Calculated properties

| formula | space group | theory | remark | formation energy [eV per atom] | expt. |
|---|---|---|---|---|---|
| PbFe3 | P6_3/mmc | DFT (r2SCAN) | - | 0.26 | - |
| Pt7Sn | Fm-3m | hybrid DFT (HSE06) | - | -0.26 | - |
| Al2Ga2Te3S3 | Cm | DFT (LDA) | - | -0.62 | - |
| CaLi2Si | F-43m | DFT (LDA) | - | -0.32 | - |
| FrRbS4 | C2/m | hybrid DFT (HSE06) | doubtful: it includes the strain energy of another functional's geometry | -0.50 | - |
| Ge2Nb2O7 | C2/m | DFT-PBEsol | - | -2.10 | - |
| AgCu2Nb | P4/mmm | DFT (LDA) | - | 0.10 | - |
| LaGa2Sb | P4/mmm | DFT-PBEsol | - | -0.62 | - |
| chalcopyrite ZnGeSb2 | I-42d | DFT (r2SCAN) | - | -0.05 | - |
| Rb4H4TeSSe2 | Cm | optB88-vdW | - | -0.74 | - |
| ZnNiPtLa | R3m | DFT (LDA) | - | -0.63 | - |
| PbTa2 | I4/mmm | r²SCAN+SOC | - | 0.28 | - |
| Al4Ga2N3As3 | P3m1 | DFT-PBEsol | - | -0.38 | - |
| Mg2Zn4S5Se | P3m1 | DFT-PBEsol | - | -0.98 | - |
| Mn4PdCo3 | Im-3m | DFT (r2SCAN) | - | -0.17 | - |
| CoAsS | Pmn2_1 | RPA@r²SCAN | - | -0.53 | - |
| RhNb4 | R-3m | r²SCAN+SOC | - | -0.18 | - |
| PdZr2 | C2/m | MS-PBEl | doubtful: it includes the strain energy of another functional's geometry | -0.53 | - |
| AgNCO | Cmcm | vdW-DF2 | doubtful: it relaxed to a cell whose proportions differ from the given one's by over 8% | 0.20 | - |
| In2AuBaGe | I4mm | SevenNet-0 (machine-learned potential) | - | -0.50 | - |
| Ag2CdHfSe2Te2 | Fmm2 | AM05 | doubtful: it includes the strain energy of another functional's geometry | -0.39 | - |
| ordered Rb0.2K0.8F | C2/m | DFT (LDA) | doubtful: it includes the strain energy of another functional's geometry | -2.90 | - |
| Ga4Al3Sb7 | R3m | DFT (r2SCAN) | - | -0.25 | - |
| LiK2Sb | R3m | DFT-PBEsol | - | -0.44 | - |
| double perovskite TaAlSr2O6 | - | SevenNet-0+D3(BJ) (machine-learned potential) | - | -3.21 | - |
| ZnW4GeC2 | P-6m2 | hybrid DFT (HSE06) | doubtful: it includes the strain energy of another functional's geometry | 0.18 | - |
| tetragonal SiS2 | I-42d | TM | - | -0.75 | SiS2 (Ibam): formation enthalpy -250.6 kJ/mol (298 K) |
| AlMoPt6 | P4/mmm | TPSS | doubtful: it includes the strain energy of another functional's geometry | -0.45 | - |
| Al3Ga2NiSc3 | P-62m | SCAN | - | -0.77 | - |
| WB2 | R-3m | r²SCAN-L | - | -0.33 | - |
| V2CSb | P6_3/mmc | hybrid DFT (HSE06) | - | -0.38 | - |
| GaSc2P | R-3m | hybrid DFT (HSE06) | - | -1.08 | - |